Simulation summary

| Compound | Space group | Case | Theory | Remark | Transverse orbital magnetoresistance Δρ/ρ at Bλ = 100 T nm (averaged over three axes) [%] | Transverse orbital magnetoresistance Δρ/ρ at Bλ = 1000 T nm (averaged over three axes) [%] | Relative resistivity change from orbital motion in a longitudinal magnetic field, averaged over three axes at Bℓ = 100 T nm [%] | Relative resistivity change from orbital motion in a longitudinal magnetic field, averaged over three axes at Bℓ = 1000 T nm [%] |
|---|---|---|---|---|---|---|---|---|
| LaPd2Ga | Pnma | structure relaxed with r2SCAN, axes chosen so that a > b > c | HSE06 + Boltzmann transport with a constant mean free path | not checked against measurements | 2.9 | 73 | 1.2 | 24 |
| marcasite-type cobalt diarsenide | - | r2SCAN-optimized geometry with lattice parameters c < a < b | r²SCAN + Boltzmann transport with a constant mean free path | not checked against measurements | 0.29 | 14 | 0.19 | 11 |
| Sc4Rh7Ge6 | Im-3m | r2SCAN structure | r²SCAN+SOC + Boltzmann transport with a constant mean free path | not checked against measurements | 2.3 | 53 | 1.2 | 19 |
| Ni2TaAl | Fm-3m | DFT-r2SCAN optimised crystal structure | HSE06 + Boltzmann transport with a constant mean free path | not checked against measurements; the lattice has imaginary phonons at 295 K in one or more functionals | 0.66 | 38 | 0.24 | 4.3 |
| CaZnSn | P6_3/mmc | DFT-r2SCAN optimised crystal structure | r²SCAN + Boltzmann transport with a constant mean free path | not checked against measurements | 3.9 | 160 | 0.67 | 9.6 |
| LaPd2Ga2 | P4/nmm | DFT-r2SCAN optimised crystal structure | r²SCAN + Boltzmann transport with a constant mean free path | not checked against measurements; a lower, magnetic state may exist | 3.3 | 77 | 1.4 | 21 |
| Ta3Al2C | P4_132 | DFT-r2SCAN optimised crystal structure | PBEsol + Boltzmann transport with a constant mean free path | not checked against measurements | 4.8 | 160 | 1.9 | 25 |
| D022 NbGa3 | - | DFT-r2SCAN optimised crystal structure | PBEsol + Boltzmann transport with a constant mean free path | not checked against measurements | 3.3 | 74 | 0.91 | 8.3 |
| Mg2Ir5BeB2 | P4/mbm | DFT-r2SCAN optimised crystal structure | r²SCAN+SOC + Boltzmann transport with a constant mean free path | not checked against measurements | 5.2 | 140 | 3.2 | 55 |
| Zr5Rh2In4 | Pbam | r2SCAN structure, axes c < a < b | HSE06 + Boltzmann transport with a constant mean free path | not checked against measurements | 5.6 | 130 | 2.1 | 23 |
| PdBi2 | I4/mmm | r2SCAN structure | HSE06 + Boltzmann transport with a constant mean free path | not checked against measurements; without dispersion, so weakly bound layers or chains may lie too far apart; the lattice has imaginary phonons at 295 K in one or more functionals | 1.2 | 41 | 0.63 | 19 |
| NbPt3 | Pmmn | r2SCAN structure, axes a < c < b | r²SCAN + Boltzmann transport with a constant mean free path | not checked against measurements | 1.3 | 40 | 0.66 | 15 |
| YIrGe2 | Immm | r2SCAN structure, axes a < b < c | r²SCAN + Boltzmann transport with a constant mean free path | not checked against measurements | 2.2 | 48 | 0.94 | 19 |
| LaPdSn2 | Cmcm | r2SCAN cell and atomic positions, with b > c > a | r²SCAN+SOC + Boltzmann transport with a constant mean free path | not checked against measurements | 2.0 | 57 | 0.88 | 19 |
| La3Ga | Pm-3m | DFT-r2SCAN optimised crystal structure | LAK + Boltzmann transport with a constant mean free path | not checked against measurements; the lattice has imaginary phonons at 295 K in one or more functionals | 1.6 | 34 | 1.0 | 18 |
| MoNiP | P-62m | DFT-r2SCAN optimised crystal structure | r²SCAN + Boltzmann transport with a constant mean free path | not checked against measurements | 0.80 | 23 | 0.25 | 5.2 |
| mitrofanovite Pt3Te4 | R-3m | r2SCAN structure | PBEsol + Boltzmann transport with a constant mean free path | not checked against measurements; without dispersion, so weakly bound layers or chains may lie too far apart | 1.5 | 45 | 1.4 | 47 |
| MgGa2 | Pbam | r2SCAN-optimized geometry with lattice parameters c < a < b | PBEsol + Boltzmann transport with a constant mean free path | not checked against measurements | 4.9 | 83 | 2.2 | 24 |
| AuCu3-type YSn3 | - | DFT-r2SCAN optimised crystal structure | r²SCAN + Boltzmann transport with a constant mean free path | not checked against measurements | 2.5 | 54 | 1.8 | 25 |
| NiBi2 | C2/m | r2SCAN structure, axes b < c < a | r²SCAN+SOC + Boltzmann transport with a constant mean free path | not checked against measurements | 1.7 | 49 | 0.80 | 25 |
| Pt3Sb2 | Ibam | r2SCAN-optimized geometry with lattice parameters c < a < b | LAK + Boltzmann transport with a constant mean free path | not checked against measurements | 2.2 | 65 | 0.89 | 17 |
| C40 tantalum digermanide | - | DFT-r2SCAN optimised crystal structure | LAK + Boltzmann transport with a constant mean free path | not checked against measurements | 1.4 | 39 | 0.58 | 15 |
| CaRhSn2 | Cmcm | r2SCAN cell and atomic positions, with b > c > a | r²SCAN + Boltzmann transport with a constant mean free path | not checked against measurements | 2.1 | 40 | 0.66 | 11 |
| Na2Au | I4/mcm | DFT-r2SCAN optimised crystal structure | LAK + Boltzmann transport with a constant mean free path | not checked against measurements | 2.3 | 52 | 1.3 | 15 |